Simulation summary

At the PBEsol level, the band of the O-H stretch of hydrogen-bonded OH bonded to Si (one mode per cell) at the reacting site before the step O-HfCl3* + N2H4 → O-HfCl2(NHNH2)* + HCl (earlier: HfCl4 binds at O-H and loses Cl as HCl) on (101)-oriented alpha-cristobalite SiO$_{2}$ with 4.9 Q3 Si-OH surface sites per nm² (lateral cell size 1.6 nm²) (remark: such values missed their lab check in r2SCAN+rVV10) shows a harm. freq. of 3441 cm-1.

At the r²SCAN+rVV10 level, the band of the wag of SiH2 bonded to N and O (one mode per cell) at the reacting site before the step O-SiH2(NHtBu)* + H2O → O-SiH2(OH)* + tBuNH2 (earlier: SiH2(NHtBu)2 binds at O-H and loses NHtBu as tBuNH2) on amorphous InGaZnO$_{4}$ with a surface OH density of 6.9 nm⁻² (lateral cell size 1.2 nm²) (remark: such values missed their lab check in r2SCAN+rVV10; one small patch, and a learned potential made the glass) shows a harm. freq. of 916 cm-1.